aluminium monoxycarbide (R-3m) by r2SCAN+rVV10 → calculated smallest direct gap 1.186 eV
CsKMoOF5 (Imm2) by SevenNet-l3i5 (machine-learned potential) → volume 21.5 A^3/atom
Sr₂CoGe (R3m), in the unit cell of Sr₂IrGe by DFT (r2SCAN) (remark: doubtful: differences from other cells or methods may come from unequal k-meshes, smearings or other settings) → second-order elastic constant C44 3.99 GPa
In₂Ga₃P₂Sb₃ (R3m) by DFT (PBEsol) → volume 27.3 A^3/atom
MnFe₅Co₂ (Pmmm) by MACE-MPA-0 (machine-learned potential) → volume 11.7 A^3/atom
WMo₂O₈ (P-3m1), (001) in-plane biaxial strain of +3%, no out-of-plane cell relaxation by PBEsol+DMFT → calculated VBM–CBM gap 0.00 eV
WSn2S6 (C2/m) by MS-B86bl → calculated VBM–CBM gap 0.00 eV
Mg₂LaNi₉ (R-3m) by MACE-MPA-0 (machine-learned potential) → volume 13.7 A^3/atom
Ru₃Ir (P3m1), -2.4% biaxial strain parallel to (0001) by DFT (PBEsol) → lattice parameter a 2.635 Å, cell length c 26.00 Å, ρ 15.78 g/cm3, average nearest-neighbor distance 2.618 Å, minimum first-shell coordination distance d_min of Ru 2.594 Å, maximum distance from Ru to its first-shell neighbors 2.686 Å
LaPtPO (P4/nmm) by DFT (PBEsol) → spectral reflectance at 589 nm 27.43 %, real part of the complex refractive index at 589 nm 3.171, extinction coefficient at 589 nm 0.282, real part of the complex refractive index at 193 nm 2.246, extinction coefficient at 193 nm 1.607
NbW₃S₃Se₅ (P3m1) by PBEsol+DMFT → largest paramagnetic-state d-shell local moment at long times 0.215 μB, largest instantaneous d-shell magnetic moment 1.706 μB, effective mass enhancement 1.119
AuSbTe (C2/c) by evGW0@r2SCAN → calculated smallest direct gap 0.982 eV